Simulation summary

| crystal | space group | system | theory | remark | result |
|---|---|---|---|---|---|
| cubic Rh | Fm-3m, cubic | cleavage fracture on a (111) plane decorated with Ge_Rh substitutional defects, Γ_Ge = 4.0 nm⁻² (1 per 4 primitive 2D cells), cell charge q = 0, cleaved between atomic planes spaced by 2.19 Å | r2SCAN | this method missed its lab check | change in relaxed cleavage energy per germanium atom (energy of segregation from the crystal to the cleaved surface, negative means embrittlement) -0.81 eV; relative change in relaxed W_sep vs. the pure crystal -11.5 % |
| a-Si₃N₄ with 4.3 NH₂/nm² and 4.3 NH/nm² | - | reaction N-[C6H12BO2]* + MoO2Cl2 → N-MoOCl2(O[C6H12BO2])* at a full inhibitor layer of pinacolborane (bound by HBpin + H* → BC6H12O2* + H2; 1.7 per nm²), less one molecule per cell,, supercell area of 1.16 nm² | optB88-vdW//r2SCAN+rVV10 | not checked against measurements; its edge-sharing tetrahedra may be unusually reactive; one patch of a glass that a learned potential made; the slab has a lower form | transition-state energy referenced to the reactants at infinite separation 0.69 eV; surface reaction barrier starting from the adsorbed state 2.19 eV; adsorbed-product state energy with respect to the isolated reactants -1.18 eV |
| (21-30)-oriented 180° domain wall in Al₀.₆₃₀Sc₀.₃₇₀N with the wurtzite structure | - | kinked IDB*, kink spacing 2½ cells, migrating by kink motion, single random configuration of 216 sites | r2SCAN+rVV10 | - | lattice parameter a of a single domain 3.280 Å; c-axis length of the single-domain crystal 4.997 Å |
| gaseous ScCp2(NHtBu) | - | - | PBE0-D3(BJ) | - | smallest Sc-C interatomic distance, central atom to ligand 2.468 Å; longest center-to-ligand Sc-C distance 2.501 Å; d_Sc-N (central atom-ligand bond) 2.011 Å; q_IAO of the central Sc 1.28 e; Bader charge of the central Sc atom 1.86 e |
| CoAl | Pm-3m | free-standing 1.31 nm diameter [110] nanowire, 48 atoms per repeat, as Al24Co24 | PBEsol | not checked against measurements | energy ΔE above the bulk crystalline phase (T = 0 K) 0.628 eV/atom; (E − E_bulk)/A at 0 K (A the nominal surface area) 2.94 J/m² |
| 4H-SiC(0001), with one OH on each top Si atom | - | ordered monolayer of the silanetriol C8H20O3Si (O-H* + R-Si(OH)3 → O-Si(OH)2R* + H2O, R = octyl) | optB88-vdW on rev-vdW-DF2 geometries | this kind of calculation missed its lab check; on the hexagonally stacked one of this polytype's two terraces; the silanes aren't cross-linked | most stable coverage by energy per molecule (among 3.49, 4.07 and 4.88) 4.07 molecules/nm² |
| bixbyite In2O3 | Ia-3 | N on O's site, charge +3, 2 unpaired electrons, N relaxed off the site, no free-carrier scattering | r2SCAN + T-matrix and Boltzmann transport | this method missed its lab check on dopants that give free carriers; the defect's scattering is probably a little low; leaves out scattering by the defect's spin or reorientation; rough, as it's largely extrapolated to long waves; rough, as an atom is too loosely held to be harmonic | lattice part of the thermal conductivity at 300 K with 1 × 10²¹ defects per cm³ 4.02 W m-1 K-1 |
| HfSiO₄ (amorphous) | - | one Kr atom, most stable site in a single supercell, center 2.97 Å from the nearest unperturbed host atom, shortest guest–host distance d(Kr–O) = 3.08 Å | r2SCAN+rVV10 | not checked against measurements; a learned potential made the glass | dissolution energy (referenced to the free gas, negative if favorable) -0.22 eV; zero-point energy correction to the solution energy 0.01 eV |
| SiHI adsorbate on the Si/Ti-terminated Ti₅Si₃(0001) facet | - | - | r2SCAN+rVV10//rev-vdW-DF2 | the same calculation in rev-vdW-DF2 missed its lab check; run without spin, with rev-vdW-DF2's change with spin added; the program warned about an electronic state | E_f [SiH₄(g)/HI(g)/H₂(g) reference] -2.83 eV |
| the reaction Mo(CO)4* → Mo(CO)3* + CO* on Mo(321) | - | - | harmonic transition-state theory on RPBE//rev-vdW-DF2 | - | log10 kf(200 °C) in s⁻¹ 4.8; log10 kf(300 °C) in s⁻¹ 6.1; log10 kf(400 °C) in s⁻¹ 7.0; log10 of the reverse reaction rate per site in s⁻¹ at unit coverages and 300 °C 3.8 |
| wurtzite GaN alloyed with Gd at 33.3% of the cation sites | - | (0001) film, εxx = εyy = +1%, single SQS cell (Ga₃₂Gd₁₆N₄₈), single ferroelectric domain | r2SCAN | not checked against measurements | stress-form piezoelectric constant (e33) 1.72 C/m2; stress-form piezoelectric constant (e31) -0.58 C/m2; stress-form piezoelectric constant (e15) -0.28 C/m2; effective thin-film piezoelectric coefficient e31,f -1.45 C/m2 |
| monoclinic InGaZnO₄ | P2/m, monoclinic | defect pair of an In vacancy and a Li-for-Zn substitution, with an ordered cation distribution, In sublattice site surrounded by 6 O at 2.19 Å on average, net spin moment 3 μB when the charge is +1 and 2 μB when it is 0 | HSE06 | the same atoms are lower as another defect; from an extrapolated curve; such values missed their lab check | Franck–Condon relaxation energy in charge state +1 after a vertical transition from charge state 0 0.82 eV; Huang–Rhys factor in charge state +1, starting from the geometry of charge state 0 25 |
| clean tungsten (110) surface | - | inhibitor layer of (3-aminopropyl)triethoxysilane (bound by APTES → SiC7H18NO2* + C2H5O*), supercell area of 1.48 nm² | r2SCAN+rVV10 | this method missed its lab check on layers' densities and losses | incremental reaction energy per molecule from 0 to 0.7 molecules per nm² -4.26 eV; incremental reaction energy per molecule from 0.7 to 1.3 molecules per nm² -2.89 eV; incremental reaction energy per molecule from 1.3 to 2 molecules per nm² 1.32 eV |
| gaseous CHF2CHF | - | name: 1,2,2-trifluoroethyl radical | PBE0-D3(BJ)//ωB97X-D3(BJ) | not checked against measurements | vertical IE 10.02 eV; electron affinity (vertical) 0.27 eV; EA (adiabatic, anion made up of loosely associated fragments) 1.69 eV; VDE (fragmented anion, loosely held together) 4.30 eV |
| [RuO₄(OH)]− in water | - | distorted trigonal bipyramidal, singlet | ωB97M-V/SMD//B3LYP-D4 with no outer waters | - | ε_HOMO -9.686 eV; lowest unoccupied molecular orbital (LUMO) energy (state may be diffuse) -2.349 eV; ΔG_solv (implicit solvent) -262.2 kJ mol⁻¹; electric dipole moment μ (centre-of-mass origin) 4.80 D |
| amorphous indium-gallium oxide (1:5 In:Ga) | - | O atom (bonded to 2 In and 2 Ga; 2.50 Å from the defect) at an O vacancy holding one H (charge +1; as H on metal; the missing O was bonded to 1 In and 3 Ga; nearest metals Ga at 2.0 Å, In at 2.3 Å, Ga at 2.4 Å, Ga at 2.9 Å and In at 3.6 Å) | LAK on r2SCAN geometries | such values missed their lab check; a learned potential made the glass | NQCC C_Q for ¹⁷O -2.54 MHz |